transition-state theory on optB88-vdW//r2SCAN+rVV10 (no better than guessing on published processes) run on pristine Ru(0001) compared to β-Si3N4(0001) bearing OH (6.0 nm⁻²) and NH (6.0 nm⁻²), initial uptake of tricarbonyl(trimethylenemethane)ruthenium after the inhibitor acetylacetone (enol) (100 Pa; a layer with a one-molecule gap in each cell wherever it stays), precursor at 10 Pa (remark: r2SCAN+rVV10 missed its lab check on sticking probabilities; first steps on ideal surfaces, not a film's selectivity; the limits are for a further step that takes 1 s or no time; the slab has a lower form; this approach missed its lab check on selectivity; uptake on Ru(0001) is rough; uptake on hydroxylated Si3N4 may be too low) finished: lower bound on log₁₀(r_Ru(0001)/r_Si3N4) for hydroxylated Si3N4 at 250 °C = 10.8, lower bound on log₁₀(r_Ru(0001)/r_Si3N4) for hydroxylated Si3N4 at 350 °C = 9.1, upper limit of the base-10 logarithm of the rate of uptake on Ru(0001) relative to that on hydroxylated Si3N4 at 250 °C = 12.0, upper limit of the base-10 logarithm of the rate of uptake on Ru(0001) relative to that on hydroxylated Si3N4 at 350 °C = 11.3